First-principles data

r2SCAN meta-GGA predicts that the (100) surface of Ni7Ge4 (Imm2) (no spin) has a γ_surf of 1.5 J/m^2.
r2SCAN meta-GGA predicts that YNi4As2 (201) (P42/mnm) (non-spin-polarized) has a γ_surf of 1.5 J/m^2.